crystal; system; functional; remark; result
transition state of the gas-phase oxygen transfer Ir(acac) + N2O → IrO(acac) + N2; "singlet path; acac: acetylacetonate"; ωB97X-D3(BJ); -; "breaking N–O bond length 1.43 Å; bond order (Mayer) of the N–O bond undergoing cleavage 0.78; length of the forming Ir–O bond 1.98 Å; Mayer bond order of the forming Ir-O bond 0.89"
S substituting for Si at the (011) twin boundary in MnP-type NiSi; one solute atom per 0.66 nm²; PBEsol; not checked against measurements; Rice-Wang strengthening energy per solute atom (positive = strengthening, negative = embrittling), solute in its most stable site on either fracture surface -1.73 eV
α-quartz SiO2(0001) (9.7 geminal silanols per nm²) with adsorbed CH2F2; not dissociated, surface concentration 0.70E14 cm-2; RPBE-D3//r2SCAN+rVV10; the same calculation in r2SCAN+rVV10 missed its lab check; adsorption energy (negative if bound) -0.17 eV
the gas-phase abstraction Ni(tmeda)Cl2 + CH3 → Ni(CH3N(CH2)CH2CH2N(CH3)CH3)Cl2 + CH4; tmeda: tetramethylethylenediamine; transition-state theory with Eckart tunneling on ωB97M-V//ωB97X-D3(BJ); "not checked against measurements; spin-contaminated"; "log₁₀ reaction probability per collision (100 °C, high-pressure limit) -20.5; log₁₀ reaction probability per collision (200 °C, high-pressure limit) -17.4; log₁₀ reaction probability per collision (300 °C, high-pressure limit) -15.3; log₁₀ reaction probability per collision (400 °C, high-pressure limit) -13.8"